{"compound": "gaseous Rh(EtCp)(C2H4)", "system": "name: (ethylcyclopentadienyl)(ethylene)rhodium", "method": "ωB97M-V//ωB97X-D3(BJ)", "change in cation energy upon geometry optimization from the neutral structure [eV]": -0.39, "E(anion, optimized) − E(anion, neutral geometry) [eV]": -0.38}
{"compound": "gaseous GeCl3(NHMe)", "system": "name: trichloro(methylamino)germane", "method": "ωB97M-V//ωB97X-D3(BJ)", "change in cation energy upon geometry optimization from the neutral structure [eV]": -0.75}
{"compound": "gaseous VO(OH)2", "system": "name: dihydroxooxovanadium", "method": "ωB97M-V//ωB97X-D3(BJ)", "change in cation energy upon geometry optimization from the neutral structure [eV]": -0.39, "E(anion, optimized) − E(anion, neutral geometry) [eV]": -0.37}
{"compound": "gaseous WF2Cl3", "system": "name: trichlorodifluorotungsten", "method": "ωB97M-V//ωB97X-D3(BJ)", "change in cation energy upon geometry optimization from the neutral structure [eV]": -0.58, "E(anion, optimized) − E(anion, neutral geometry) [eV]": -0.41}
{"compound": "gaseous LaHEt2", "system": "name: diethylhydridolanthanum", "method": "ωB97M-V//ωB97X-D3(BJ)", "energy change on relaxation and rearrangement of the cation after vertical ionization [eV]": -0.97, "E(anion, optimized) − E(anion, neutral geometry) [eV]": -0.21}
{"compound": "gaseous SiMe4", "system": "name: tetramethylsilane", "method": "ωB97M-V//ωB97X-D3(BJ)", "change in cation energy upon geometry optimization from the neutral structure [eV]": -1.00}
{"compound": "gaseous VCl3(SH)", "system": "name: trichloro(sulfanyl)vanadium", "method": "ωB97M-V//ωB97X-D3(BJ)", "change in cation energy upon geometry optimization from the neutral structure [eV]": -0.22, "E(anion, optimized) − E(anion, neutral geometry) [eV]": -0.51}
{"compound": "gaseous InFCl", "system": "name: chlorofluoroindium", "method": "ωB97M-V//ωB97X-D3(BJ)", "change in cation energy upon geometry optimization from the neutral structure [eV]": -1.08, "E(anion, optimized) − E(anion, neutral geometry) [eV]": -0.52}
{"compound": "gaseous C2N2", "system": "name: cyanogen", "method": "ωB97M-V//ωB97X-D3(BJ)", "change in cation energy upon geometry optimization from the neutral structure [eV]": -0.17}
{"compound": "gaseous GeClI2", "system": "name: chlorodiiodogermyl radical", "method": "ωB97M-V//ωB97X-D3(BJ)", "change in cation energy upon geometry optimization from the neutral structure [eV]": -0.90, "E(anion, optimized) − E(anion, neutral geometry) [eV]": -0.83}
{"compound": "gaseous ZrMeF", "system": "name: fluoro(methyl)zirconium", "method": "ωB97M-V//ωB97X-D3(BJ)", "remark": "a ground state's spin is unsure", "change in cation energy upon geometry optimization from the neutral structure [eV]": -0.18, "E(anion, optimized) − E(anion, neutral geometry) [eV]": -0.04}
{"compound": "gaseous Fe(NO)", "system": "name: nitrosyliron", "method": "ωB97M-V//ωB97X-D3(BJ)", "remark": "a ground state's spin is unsure; spin-contaminated", "change in cation energy upon geometry optimization from the neutral structure [eV]": -0.11, "E(anion, optimized) − E(anion, neutral geometry) [eV]": -0.03}
{"compound": "gaseous GeMe2Cl", "system": "name: chlorodimethylgermanium", "method": "ωB97M-V//ωB97X-D3(BJ)", "change in cation energy upon geometry optimization from the neutral structure [eV]": -1.10, "E(anion, optimized) − E(anion, neutral geometry) [eV]": -0.81}
{"compound": "gaseous GeMe(SiH3)", "system": "name: methyl(silyl)germanium", "method": "ωB97M-V//ωB97X-D3(BJ)", "change in cation energy upon geometry optimization from the neutral structure [eV]": -0.54, "E(anion, optimized) − E(anion, neutral geometry) [eV]": -0.14}
{"compound": "gaseous SnCl4", "system": "name: tin tetrachloride", "method": "ωB97M-V//ωB97X-D3(BJ)", "change in cation energy upon geometry optimization from the neutral structure [eV]": -0.92, "E(anion, optimized) − E(anion, neutral geometry) [eV]": -1.15}
{"compound": "gaseous BO(OH)", "system": "name: hydroxooxoboron", "method": "ωB97M-V//ωB97X-D3(BJ)", "change in cation energy upon geometry optimization from the neutral structure [eV]": -0.42}